DFT results

When Ba2Sc2O5 in Pbam (start: r²SCAN) is calculated with G0W0 from r2SCAN, the least direct gap by G0W0 from r2SCAN is 4.72 eV and the excess of the least direct gap over the band gap by G0W0 from r2SCAN is 0.13 eV.
We ran r2SCAN+U on Cu3ZnV4O14 in P1 and found that its free path beyond which half of the heat is carried at 300 K by the Boltzmann equation in r2SCAN+U is 3.8 nm and its share of the heat-carrying phonons' scattering that is by four-phonon collisions at 300 K by the Boltzmann equation in r2SCAN+U is 33.0 %.
When Cr4SiS8 in F-43m is calculated with Boltzmann equation in r2SCAN, the share of the lattice thermal conductivity that is tunnelling between modes at 300 K by the Boltzmann equation in r2SCAN is 1.03 % and the mean width of the phonons, as a share of their frequency, at 300 K by the Boltzmann equation in r2SCAN is 0.71 %.
We ran DFT-PBEsol on Sc8C3OS4 in R-3m (wavelength: 633, thickness: 10) and found that its contrast of the reflectance between polarisations at 633 nm is 4 points, its mean absorption of a small sphere in water from 400 to 700 nm is 12.5 μm² per μm³, its mean absorption of a small sphere in water from 700 to 1350 nm is 10.5 μm² per μm³ and its mean ε2 of the transitions between bands from 800 to 2500 nm is 1.8.